DFT results

Calculations on monoclinic LiGaI4 in Pc, No. 7 with r2SCAN+rVV10 yield a net magnetic moment μ of 0.00 μB/atom. With r2SCAN, we obtain for Ag5Ba2YS6 in C2/m a mean atomic volume of 23.3 Å3/atom. Calculations on Y4SnGe3O14 in R-3m with r2SCAN yield a net magnetic moment μ of 0.00 μB/atom. With r2SCAN with the coupling to phonons, we obtain for TiSiS in P4/nmm a r2SCAN Sommerfeld coefficient of 1.63 mJ/(mol K²). With HSE06, we obtain for Cs3Pb2I3Cl4 in I4/mmm a theoretical direct band gap of 2.91 eV. Calculations on monoclinic K2MgTiS4 in P2, No. 3 with r2SCAN yield a net magnetic moment μ of 0.00 μB/atom. With r2SCAN, we obtain for tetragonal ScMo2N in P4/nmm, No. 129 a theoretical electronic band gap of 0.00 eV. With r2SCAN, we obtain for rhombohedral LaBe2Al in R-3m, No. 166 a theoretical electronic band gap of 0.00 eV.